{"formula": "the aqueous cleavage of the Si-Si bond of SiH2-SiH2 in the ring SiH2(SiH2)5 (a cluster model of amorphous silicon) by water", "case": "3 further explicit waters, in pure water, an alternative to the lowest path found, direct path with no adduct", "xc": "PBE0-D3(BJ)/SMD//B3LYP-D4", "remark": "this method missed its lab check; rough, as a constrained structure stands in for a saddle", "Δ‡G at 25 °C (greatest increase from the reactants or any preceding local minimum) [kJ mol⁻¹]": 134.4}
{"formula": "single gas-phase pair of neutral La and Ta atoms", "case": "lowest electronic state obtained, classical binary collision, repulsive part of the potential only, energy in the centre-of-mass frame", "xc": "scalar-relativistic CCSD(T)", "remark": "not checked against measurements", "momentum-transfer cross section at 100 eV [Å²]": 5.64, "momentum-transfer cross section at 300 eV [Å²]": 3.72, "momentum-transfer cross section at 1000 eV [Å²]": 2.15}
{"formula": "amorphous Ta2O5 with 4.7 OH per nm²", "case": "reaction O-H* + Hf(NMe2)4 → O-Hf(NMe2)3* + HNMe2 (Hf(NMe2)4 = tetrakis(dimethylamido)hafnium) at a full inhibitor layer of ethanol (bound by EtOH + OH* → C2H5O* + H2O; 4.7 per nm²), less one molecule per cell,, 1.27 nm² cell", "xc": "ωB97M-V//r2SCAN+rVV10", "remark": "not checked against measurements; one patch of a glass that a learned potential made; the slab has a lower form", "reaction energy to the adsorbed products, relative to the separated reactants [eV]": -2.46, "overall energy change of reaction from isolated reactants to isolated products [eV]": -2.14}
{"formula": "Si(100)-(2×1), with one F on each dimer atom", "case": "Cl atom (in Cl3Hf; bonded to Hf; one of 3 alike) of reacted HfCl4 (split into Cl3FHf (with F from the slab, on F) and Cl (on Si)), coverage 0.85 per nm²", "xc": "PBEsol ΔSCF on r2SCAN+rVV10 geometries", "remark": "its lab check passed, but had no case like this; other products may be lower", "Cl 2p3/2 XPS binding energy referred to the vacuum level of the surface before adsorption and calibrated to a single measured peak [eV]": 204.84}
{"formula": "reaction of the OH⁻ ion with GeH(SiH3)(OH)-H (a cluster model of SiGe) in water that breaks the Ge-H bond", "case": "extra explicit waters: 3, etchant: 1 M, mechanism: associative", "xc": "PBE0-D3(BJ)/SMD//B3LYP-D4", "remark": "this method missed its lab check; no saddle was found, so a constrained structure stands in for it", "relative free energy of TS2 at 25 °C (Ge-H cleavage, separated reactants taken as zero) [kJ mol⁻¹]": 100.9}
{"formula": "previously adsorbate-free (110) face of GaAs loaded with 4.4 HF per square nanometer", "case": "removal of one surface atom as AsF3(g), 1.35 nm² surface cell", "xc": "HSE06//r2SCAN+rVV10", "remark": "not checked against measurements; an upper bound", "lowest removal energy found among the sites, with any ligands supplied by the surface [eV]": 4.52}
{"formula": "the gas-phase dissociation SnMe(SiH3) → Sn(SiH3) + CH3", "xc": "ωB97M-V//ωB97X-D3(BJ)", "remark": "not checked against measurements", "BDE at 0 K [eV]": 2.28}
{"formula": "an isolated pair of neutral N and Bi atoms", "case": "lowest electronic state found, the interaction energy over the bare nuclei's repulsion", "xc": "scalar-relativistic r2SCAN", "remark": "not checked against measurements", "Coulomb screening function at an internuclear distance of 0.2 Å": 0.219, "Coulomb screening function at an internuclear distance of 0.25 Å": 0.171, "Coulomb screening function at an internuclear distance of 0.3 Å": 0.134, "Coulomb screening function at an internuclear distance of 0.35 Å": 0.106, "Coulomb screening function at an internuclear distance of 0.4 Å": 0.0850, "Coulomb screening function at an internuclear distance of 0.45 Å": 0.0693}
{"formula": "CF3COOH adsorbed on TiN(111), with a full layer of O in the places of the next N", "case": "coverage 1.08 per nm², intact", "xc": "r2SCAN+rVV10", "remark": "an idealized termination; at best metastable, as a reacted form is lower in r2SCAN+rVV10", "minimum non-bonding separation of adsorbate O from surface Ti [Å]": 3.52, "largest C-F bond length change upon adsorption [Å]": 0.006, "largest C-O bond length change upon adsorption [Å]": -0.004, "largest O-H bond length change upon adsorption [Å]": 0.003}
{"formula": "bare (0001) surface of α-Al2O3", "case": "ordered monolayer of the sulfonic acid C10H5F17O3S (R-SO3H → RSO3* + H*, R = 1H,1H,2H,2H-perfluorodecyl, H* on a surface anion), areal density 3.41 nm⁻², 2-molecule supercell", "xc": "BEEF-vdW on rev-vdW-DF2 geometries", "remark": "not checked against measurements", "energy change per molecule on reaction of the gas with the uncoated surface (negative if energy is released) [eV]": -3.29}
{"formula": "gaseous ZnCl(OPh)", "case": "name: chloro(phenoxo)zinc", "xc": "ωB97M-V//ωB97X-D3(BJ)", "E(cation, optimized) − E(cation, neutral geometry) [eV]": -0.29, "energy of the relaxed anion relative to the anion at the neutral geometry [eV]": -1.07}
{"formula": "amorphous In-Ga-Zn-O (In:Ga:Zn = 1:1:2)", "case": "Zn atom (bonded to 4 O at 1.91 to 2.06 Å), pristine structure from quench run 4", "xc": "HSE06 on r2SCAN geometries", "remark": "such values missed their lab check; a learned potential made the glass", "nuclear quadrupole coupling constant C_Q of ⁶⁷Zn [MHz]": 15.2}
{"formula": "gallium(III) nitride", "case": "boron–magnesium complex (BGa–MgGa), charge state -1, C1 symmetry", "xc": "PBEsol at r2SCAN's lattice", "shortest B–N bond length at the defect [Å]": 1.596}
{"formula": "gaseous Ti(NHMe)(OMe)3", "case": "name: trimethoxo(methylamido)titanium", "xc": "binary-encounter-Bethe (BEB) theory on Hartree-Fock orbitals with an ωB97M-V threshold", "remark": "not checked against measurements; Hartree-Fock's electronic state may differ from DFT's", "total electron ionization (EI) cross-section maximum [Å²]": 21.1, "electron kinetic energy at the ionisation cross-section peak (E_peak) [eV]": 84}
{"formula": "amorphous-phase Ga2O3", "case": "O atom (neighbours Ga at 1.82 Å (which has 4 O), Ga at 1.83 Å (4 O), Ga at 1.85 Å (4 O)), pristine structure from quench run 3", "xc": "r2SCAN ΔSCF", "remark": "not checked against measurements; a learned potential made the glass", "E_B(O 1s) − ⟨E_B(O 1s, defect-free film)⟩ [eV]": 0.46}
{"formula": "P42/nmc tetragonal HfO2 containing 6.25% aluminum and 6.25% niobium on the metal sites", "case": "σ = 0, single SQS configuration, Hf28Al2Nb2O64", "xc": "DFT (r2SCAN)", "remark": "not checked against measurements; the tetragonal cell is distorted, and is tetragonal only on average; the cell is held, and may deform if free", "average high-frequency dielectric constant ε_∞": 4.65}
{"formula": "F at a subsurface interstitial site of Si-terminated C54-TiSi2(111)", "case": "axes a < b < c, the most weakly bound atom of an adsorbed layer of 4.4 F atoms/nm² (3 per cell), with the others left on the surface, most stable site 2.15 to 4.3 Å deep", "xc": "RPBE on rescaled rev-vdW-DF2 geometries", "remark": "the same calculation in rev-vdW-DF2 missed its lab check on pure metals; the clean surface is partly reconstructed; reference state: metastable, as a structure with another adatom moved lies lower", "ΔE vs. F(ads) [eV]": 3.17}
{"formula": "non-crystalline InGaZnO4 formed by cooling at 3 kelvin per picosecond", "case": "In atom (bonded to 6 O; 3.19 Å from the defect) at an O vacancy holding one H (charge -1; as H on metal; the missing O was bonded to 2 Ga and 1 Zn; nearest metals Zn at 1.4 Å, Ga at 1.4 Å, Ga at 2.0 Å, Zn at 3.4 Å and Zn at 3.7 Å)", "xc": "DFT (r2SCAN)", "remark": "such values missed their lab check, which had only other elements; a learned potential made the glass; it may ionize in a larger cell; metals trap two of the electrons, and in HSE06 such forms are almost never as stable as charge +1", "¹¹⁵In quadrupole coupling C_Q (eQV_zz/h) [MHz]": -127, "η_Q": 0.49}
{"formula": "MgO", "sg": "Fm-3m", "case": "B on Mg's site next to B on Mg's site, charge 0, C2 symmetry, local vibrational mode: the 5th highest of 6", "xc": "DFT (r2SCAN)", "remark": "its lab check passed, but had no case like this; the structure may be metastable in r2SCAN; may lie within the host's longitudinal optical band", "harmonic wavenumber [cm^-1]": 729, "harmonic LVM frequency with the defect's B pair as ¹⁰B–¹⁰B instead of ¹¹B–¹¹B [cm^-1]": 747}
{"formula": "gas-phase dissociative ionization e⁻ + ZrCpCl → ZrCp⁺ + Cl + 2 e⁻", "xc": "B2GP-PLYP-D3(BJ)//ωB97X-D3(BJ)", "remark": "not checked against measurements", "thermochemical threshold E_th(0 K) [eV]": 11.07}
{"formula": "rhodium aluminide", "sg": "Pm-3m", "case": "unsupported 1.05-nm-thick nanosheet with (110) faces, made, 5 monolayers", "xc": "DFT (r2SCAN)", "remark": "not checked against measurements", "formation energy per atom relative to the parent bulk crystal at 0 K [eV per atom]": 0.315, "excess energy normalized by the nominal surface area at 0 K [J m⁻²]": 2.01}
{"formula": "a-SiO2 functionalized with OH at 4.1 groups/nm²", "case": "Si atom (in SiH2; bonded to 2 H, and to 2 O of the surface) of the adsorbed product of the step O-H* + O-SiH2I* → (O)2SiH2* + HI (earlier: SiH2I2 binds at O-H and loses I as HI), adsorbate coverage of 0.69 per nm²", "xc": "HSE06 ΔSCF on r2SCAN+rVV10 geometries", "remark": "its lab check passed, but had no case like this; one small patch, and a learned potential made the glass; the surface is metastable, as it has a lower form; the product may have lower forms", "Si 2p3/2 XPS binding energy referred to the vacuum level of the surface before adsorption and calibrated to a single measured peak [eV]": 108.26, "XPS chemical shift of Si 2p3/2 from the substrate component [eV]": -0.65}
{"formula": "an O vacancy with added S near the interface of amorphous HfO2 on amorphous In2O3", "case": "2.0 Å into the amorphous HfO2 from interface 1", "xc": "HISS", "remark": "one site in one model; a lower structure may be missing; includes a wider rearrangement of the stack; not checked against measurements", "energy required to remove the S atom to a free neutral atom at fixed defect charge +2 [eV]": 2.77, "binding energy with respect to atomic S (positive = exothermic binding) at E_F = E_C of amorphous In2O3 [eV]": 2.77}
{"formula": "aluminum", "sg": "Fm-3m", "case": "unsupported 2.99-nm-thick nanosheet with (100) faces, made, 15 monolayers, 300 K, transport along [011], projected onto atomic spheres", "xc": "DFT (r2SCAN)", "fraction of the ballistic conductance carried by layer 7 from the top [%]": 6.4, "fraction of the ballistic conductance carried by layer 8 from the top [%]": 6.4}
{"formula": "the aqueous reaction HF + Zr(OH)3(OSi(OH)3) → Si(OH)4 + ZrF(OH)3", "case": "undissociated molecules at 1 mol/L in pure water, no explicit solvent", "xc": "PBE0-D3(BJ)/SMD//B3LYP-D4", "remark": "checked against only a few measurements; the continuum hydrates HF too weakly", "reaction free energy at 25 °C [kJ mol⁻¹]": -40.9}
{"formula": "bcc Mo(211) under a thin melt-quenched TaN layer", "case": "layer of 44 atoms per nm², mean of 2 samples, 146 Å² surface cell", "xc": "DFT (r2SCAN)", "remark": "a learned potential made the layer", "average Mo-N bonding distance, added atoms to substrate atoms [Å]": 2.19, "average Mo-Ta bonding distance, added atoms to substrate atoms [Å]": 3.00}
{"formula": "wurtzite AlN with 12.5% Sr and 12.5% Si on the cation sublattice", "case": "σ = 0, single SQS configuration, Al36Sr6Si6N48", "xc": "DFT (r2SCAN)", "remark": "the same calculation in r2SCAN+rVV10 missed its lab check", "ε_xx^∞ (x ⊥ c)": 4.57, "electronic contribution-only relative permittivity ε_∞,33, 3 ∥ c": 4.64}
{"formula": "vitreous Si3N4", "case": "reaction Si-N + H2S → Si-SH + H-N of one molecule with one Si-N bond, scission of a representative 1.81 Å bond, with 4 N around the attacked silicon and 3 Si around the leaving nitrogen, whose other bonds lie 114° and 125° from it", "xc": "r2SCAN+rVV10", "remark": "not checked against measurements; a learned potential made the glass; other bonds change too", "insertion energy of the intact molecule from the gas phase to a site beside the bond in the empty glass [eV]": 3.85}
{"formula": "uncovered (111) face of rhodium", "case": "C atom (bonded to 3 H and Si; C-Si 1.89 Å) of intact adsorbed SiMe3(NHSiMe3), adsorbate coverage of 1.01 per nm²", "xc": "r2SCAN ΔSCF on r2SCAN+rVV10 geometries", "remark": "not checked against measurements; at best metastable, as a reacted form is lower", "core-level C 1s binding-energy shift (relative to C bonded to 3 H and Si in gaseous SiMe3(NHSiMe3), after adding the adsorbate-free surface's work function) [eV]": -1.06, "initial-state part of the C 1s shift (relative to C bonded to 3 H and Si in gaseous SiMe3(NHSiMe3), after adding the adsorbate-free surface's work function) [eV]": 1.59, "final-state (screening) part of the C 1s shift (relative to C bonded to 3 H and Si in gaseous SiMe3(NHSiMe3), after adding the adsorbate-free surface's work function) [eV]": -2.65}
{"formula": "gas-phase reaction e + ZrHF3 → ZrF3 + H⁺ + 2e", "xc": "ωB97M-V//ωB97X-D3(BJ)", "remark": "not checked against measurements", "thermochemical threshold E_th(0 K) [eV]": 16.61}
{"formula": "gaseous hmds⁺", "case": "singlet, rearranged, cation of: bis(trimethylsilyl)aminyl radical", "xc": "ωB97X-D3(BJ)", "minimum C-H distance [Å]": 1.098, "minimum Si-C distance [Å]": 1.833, "minimum Si-N distance [Å]": 1.644}
{"formula": "MeSH adsorbed on bare Ge(100), with buckled dimers (p(2×2))", "case": "intact molecule, surface coverage 0.78 nm^-2", "xc": "ωB97M-V//r2SCAN+rVV10", "remark": "the same calculation in r2SCAN+rVV10 missed its lab check", "adsorbate binding energy E_b (more negative = stronger binding) [eV]": -1.09}